{"compound": "NiAl(110) slab, initially bare, with F surface coverage of 17.3 atoms per square nanometre", "system": "0.92 nm² cell", "method": "r2SCAN+rVV10", "remark": "a rebuilt layer, which a real surface needn't reach; from a provisional projection", "ICOHP before modification, averaged over the intact back bonds between Ni and lifted surface Al bound to 3 added F [eV]": -1.53, "ICOHP on the modified surface averaged over the intact backbonds to Ni neighbors of a raised surface Al bearing 3 added F [eV]": -1.72}